Calculated properties

[DFT-r2SCAN] ReAsTe (Pmn21): density = 10.72 g/cm³, energy above competing phases = 130 meV/atom, cohesive energy = 4.25 eV/atom
[DFT-r2SCAN] Y2C2HCl (Cm): energy of formation = -0.99 eV per atom